Q: What does HISS give for a (010) slab of LuSeO3F (space group P2_1/m) (3.4 Å slab)?
A: The calculated lowest direct band-gap energy E_dir is 6.420 eV.

Task: estimate the HISS result for a 2D form of SnI2O6F2 (space group P2_1) (thickness of 2 layers) (remark: doubtful).
Answer: ionization potential 8.57 eV

Task: estimate the GGA-PBEsol result for Sc replacing Ti in TiNiCuZn (space group F-43m) (sublattice concentration 1/8).
Answer: a 5.871 Å, average nearest-neighbor distance at the 8-coordinate dopant site 2.614 Å and relative change in volume per atom 1.141 %

Task: estimate the r2SCAN meta-GGA result for a neutral Y vacancy (next to 5 Bi and 1 Se) in Y5Bi4Se (space group I4/m) (30-atom cell, from the pure elements).
Answer: E_f 2.75 eV